Simulation summary

| compound | space group | case | method | result |
|---|---|---|---|---|
| As2Fe4Y | No. 136 | (100)-oriented surface, 7.1 Å thick layer | PBEsol+DMFT | maximum long-time d-shell magnetic moment in the paramagnetic phase 1.925 μB; largest instantaneous d-shell magnetic moment 2.406 μB |
| LaPdPt2Si2 | No. 164 | (10-10)-oriented surface, 10.9 Å thick layer | PBEsol+DMFT | maximum long-time d-shell magnetic moment in the paramagnetic phase 0.029 μB; largest instantaneous d-shell magnetic moment 0.748 μB; quasiparticle mass enhancement 1.003 |
| MoNbS8V2 | No. 44 | Ti atom occupying a vanadium lattice site, 1/4 substitution | PBEsol+DMFT | maximum long-time d-shell magnetic moment in the paramagnetic phase 0.690 μB; largest instantaneous d-shell magnetic moment 1.853 μB |
| CoCuHf2 | No. 123 | - | PBEsol+DMFT | maximum long-time d-shell magnetic moment in the paramagnetic phase 0.426 μB; largest instantaneous d-shell magnetic moment 1.489 μB; quasiparticle mass enhancement 1.331 |
| Co4Mo | No. 12 | - | PBEsol+DMFT | maximum long-time d-shell magnetic moment in the paramagnetic phase 0.474 μB; largest instantaneous d-shell magnetic moment 1.778 μB; quasiparticle mass enhancement 1.765 |
| Cl3MnTl | No. 62 | (001)-oriented surface, 14.4 Å thick layer | PBEsol+DMFT | maximum long-time d-shell magnetic moment in the paramagnetic phase 4.877 μB; largest instantaneous d-shell magnetic moment 4.889 μB |
| alpha-Co | No. 194 | (0001)-oriented surface, 17.9 Å thick layer | PBEsol+DMFT | maximum long-time d-shell magnetic moment in the paramagnetic phase 0.932 μB; largest instantaneous d-shell magnetic moment 1.671 μB; quasiparticle mass enhancement 2.162 |
| CrCuPt6 | No. 225 | neutral vacant Cu site, 32-atom supercell | PBEsol+DMFT | maximum long-time d-shell magnetic moment in the paramagnetic phase 3.702 μB; largest instantaneous d-shell magnetic moment 3.904 μB |